First-principles data

crystal; system; theory; DOS near EF (about ±0.2 eV) [states/eV per atom]
CdSnTe2; 2D form, on the lattice of SnGeTe2; PBEsol; 0.372